Calculated properties

| crystal | symmetry | case | theory | remark | E$_f$ [eV] |
|---|---|---|---|---|---|
| tetragonal HfZrCN | No. 119 | neutral Hf$_{Zr}$ (next to 4 C and 2 N), relative to the pure elements, supercell of 32 atoms | PBEsol | - | -0.1 |
| orthorhombic TiRuSi | No. 62 | neutral Ti$_{Si}$, relative to the pure elements, supercell of 24 atoms | r2SCAN | - | 2.2 |
| hexagonal Hf$_4$SiN$_3$ | No. 194 | neutral Si$_{N}$ (site 1 of 2), relative to the pure elements, supercell of 64 atoms | r2SCAN | doubtful | 5.7 |
| rhombohedral BiRu$_2$AlO$_6$ | No. 146 | neutral Vac$_{Al}$, relative to the pure elements, supercell of 40 atoms | AM05 | doubtful: it includes the strain energy of another functional's geometry | 4.7 |
| triclinic Cs$_2$Li$_2$TiO$_4$ | No. 2 | neutral Vac$_{O}$ (site 2 of 4), relative to the pure elements, supercell of 36 atoms | PBEsol | - | 5.9 |
| monoclinic TiPt$_2$CuAl$_2$ | No. 10 | neutral Ti$_{Pt}$ (13-fold site), relative to the pure elements, supercell of 36 atoms | PET-OMat-S (machine-learned potential) | - | 0.4 |
| rhombohedral HfTa$_4$VC$_4$ | No. 166 | neutral Va$_{Ta}$ (site 1 of 2), relative to the pure elements, supercell of 40 atoms | PBEsol | - | 5.8 |
| tetragonal ZrWN | No. 129 | neutral Vac$_{N}$, relative to the pure elements, supercell of 24 atoms | HSE06 | doubtful: it includes the strain energy of another functional's geometry | -0.5 |
| monoclinic Na$_4$MgSi$_2$Se$_6$ | No. 5 | neutral Vac$_{Se}$ (site 1 of 3), relative to the pure elements, supercell of 26 atoms | rSCAN | doubtful: it includes the strain energy of another functional's geometry | 2.9 |
| LiGeBiTe3 | P3m1 | neutral Te-on-Bi antisite, 24-atom cell, from the pure elements | PBEsol | - | 1.2 |
| TaSe2H | R3m | neutral Ta vacancy, 28-atom cell, from the pure elements | TPSS | doubtful: it includes the strain energy of another functional's geometry | 7.4 |
| monoclinic ScAgTe$_2$ | No. 10 | neutral Vac$_{Sc}$ (site 1 of 2), relative to the pure elements, supercell of 32 atoms | WC | doubtful: it includes the strain energy of another functional's geometry | 3.6 |
| tetragonal ScZr$_{12}$Al$_3$ | No. 123 | neutral Al$_{Zr}$ (site 2 of 5), relative to the pure elements, supercell of 32 atoms | SevenNet-l3i5 (machine-learned potential) | - | -0.4 |
| trigonal Hf$_2$Ti$_3$Nb$_3$C$_4$ | No. 156 | neutral Vac$_{Ti}$ (site 1 of 3), relative to the pure elements, supercell of 48 atoms | PBEsol | - | 4.7 |
| LaGeI | P-3m1 | neutral Ge vacancy, 24-atom cell, from the pure elements | rVV10 | doubtful | 0.4 |
| rhombohedral Mg$_2$CrCo$_3$S$_8$ | No. 166 | neutral Vac$_{Mg}$, relative to the pure elements, supercell of 28 atoms | r2SCAN+rVV10 | not the ground state | 4.3 |
| trigonal Ba$_3$ScHf$_2$O$_9$ | No. 164 | neutral Vac$_{O}$ (next to 1 Hf and 1 Sc), relative to the pure elements, supercell of 30 atoms | BEEF-vdW | doubtful: it includes the strain energy of another functional's geometry | 0.8 |
| Ti2Ni3Cu3 | R32 | neutral B interstitial, 32-atom cell, from the pure elements | PBEsol | - | 0.7 |
| orthorhombic TaNb$_3$C$_2$ | No. 31 | neutral Vac$_{Nb}$ (site 1 of 3), relative to the pure elements, supercell of 24 atoms | mBEEF | doubtful: it includes the strain energy of another functional's geometry | 4.9 |
| orthorhombic Cs$_2$Sb | No. 62 | neutral Vac$_{Sb}$ (11-fold site), 48-site supercell, μ_Cs at the Cs-rich limit | r2SCAN | - | 0.4 |
| triclinic Sr$_3$PdGa$_3$ | No. 2 | neutral H$_{i}$, relative to the pure elements, supercell of 28 atoms | r2SCAN | - | -0.4 |
| UFe8Al4 | C2/m | neutral U-on-Fe antisite (site 1 of 2), 26 atoms per supercell, pure elements as reference | PBEsol | doubtful | 0.7 |
| orthorhombic RuPt$_4$NiGe$_4$ | No. 38 | neutral C$_{i}$, relative to the pure elements, supercell of 30 atoms | HSE06 | doubtful: it includes the strain energy of another functional's geometry | 1.7 |
| hexagonal MgV$_4$GaC$_2$ | No. 187 | neutral Ga$_{Mg}$, relative to the pure elements, supercell of 32 atoms | r2SCAN | - | -1.2 |